Computed values

| Crystal | Theory | Remark | ΔE_seg (reference: most stable solute site in bulk Ru, negative = segregation favored) [eV] |
|---|---|---|---|
| Sb diffusion along the (10-12)[1-210] symmetric tilt grain boundary in hcp Ru | DFT (PBEsol) | the same calculation in r2SCAN missed its lab check | -0.42 |